Formula; Symmetry; System; Method; Remark; Result
ordered Ta0.25Nb0.75Mo; Pmmm, orthorhombic; -0.8% strain applied along the [010] axis; HISS; -; calculated electronic band gap 0.0 eV
Pt2AuAl; P4/mmm, tetragonal; using the Pt2CuAl cell parameters; HSE06; -; electronic DOS in a window of about ±0.2 eV centered on the Fermi energy 0.127 states/eV per atom
Cu2YBiO6; R3; -; r2SCAN; doubtful; "calculated density 7.721 g/cm³; average nearest-neighbor distance ⟨dNN⟩ 2.031 Å; lattice parameter a 5.444 Å; lattice parameter c 13.10 Å; average Cu-site bond length (6 nearest neighbors) 1.965 Å"
YGaO2Te; P4mm, tetragonal; -; HSE06; -; lowest ω_opt(Γ) (< 0 if imaginary) 93.25 cm^-1
RhGe2; Fm-3m, cubic; -; HSE06; -; atomic volume 17 Å³/atom
In4Ni4BiSb3; P-43m, cubic; -; MACE-MPA-0 (machine-learned potential); without LO-TO splitting; highest-frequency Γ mode without LO–TO splitting 166 cm^-1
HfZrPtSe6; P3m1, trigonal; (0001)-plane biaxial strain: +0.5%; optPBE-vdW; -; "energy difference ΔE with respect to the unstrained lattice 0.506 meV atom⁻¹; average in-plane normal stress (+ tensile, − compressive) 0.664 GPa"
Fe3PdB2; Fmm2, orthorhombic; -; HSE06; -; magnetic moment per atom 1.4 μB per atom